1. the reaction BH3* + F* → BH2* + HF* on Mo(110) precovered with 10.7 F per nm², 1.12 nm² cell: harmonic transition-state theory on optB88-vdW//rev-vdW-DF2 (remark: the same calculation in rev-vdW-DF2 missed its lab check on clean surfaces' barriers; the layer rearranges into a higher form than its reference, and a lower one may exist; an adsorbed state may be short-lived; the layer has a lower arrangement that the search missed) log10 of the backward rate constant in site⁻¹ s⁻¹ at 300 °C and unit coverages 6.2
2. polar o-ZrO2 with 12.5% of the cations replaced by Sn, 0 GPa, Zr28Sn4O64 quasirandom supercell, single configuration, single domain, 1-axis on the long axis, 3-axis on the polarization vector as defined from cubic fluorite: HSE06 (remark: not checked against measurements) d33 -4.1 pm/V, d31 -15.8 pm/V, d32 -1.6 pm/V, d15 -9.6 pm/V, d24 5.6 pm/V, film piezoelectric modulus d33,f under substrate clamping, along c -6.20 pm/V